## (11-20) Hg3ZnSe2Te2 surface (R3m), d_slab = 4.4 Å
DFT-HSE06 results
computed minimum vertical band gap: 2.187 eV

## CdHg5Te6 (P1)
rVV10 results
computed gap between the highest occupied and lowest unoccupied levels: 0.000 eV

## Cu3Ru3NbIr (P3m1)
DFT-r2SCAN results
formation energy from the elements: 0.0 eV per atom

## YRhIn (P-62m)
DFT (LDA) results
computed VBM–CBM gap: 0.0 eV

## Sr2PdAg (P4/mmm), K substituting for Sr, 1 in 16
r2SCAN+SOC results
near-Fermi-level density of states (DOS, window half-width ≈ 0.4 eV): 0.428 states/eV per atom

## (100) Cr8N surface (P4_2/mnm), d_slab = 16.5 Å
DFT-PBEsol results
surface formation energy: 3.3 J/m^2

## La3Sc3As2S (Cm)
DFT-PBEsol results
remark: doubtful: the cell and its end members may not have kept one structure
mixing energy relative to Sc6As2S and La6As2S in the C2/m structure: 40.71 meV per atom

## (100) Ag5Cu2 surface (C2/m), d_slab = 9.5 Å
DFT-HSE06 results
remark: doubtful: it includes the strain energy of another functional's geometry
surface formation energy: 1.1 J/m^2